Simulation summary

Q: What does r²SCAN+D4 give for Hg3O2 in R32?
A: The volume per atom is 19 Å^3/atom.

Task: estimate the r²SCAN+rVV10 result for RbSbO2 in C2/c, No. 15.
Answer: net spin moment 0.0 μB/atom